| compound | space group | functional | result |
|---|---|---|---|
| cubic Er10Mn13C18 | #217 | DFT (r2SCAN) | net moment without 4f moments 4.87 μB per formula unit; magnetisation without 4f moments 0.11 T; spin polarisation at Fermi level percent without 4f moments 45 |
| rhombohedral NdMn3V4O12 | #148 | r²SCAN+U | net moment without 4f moments 20.00 μB per formula unit; magnetisation without 4f moments 1.12 T |
| rhombohedral TmNi2SbO6 | #146 | r²SCAN+U | net moment without 4f moments 0.00 μB per formula unit |
| tetragonal BaPr2FeS5 | #140 | DFT (r2SCAN) | net moment without 4f moments 0.00 μB per formula unit |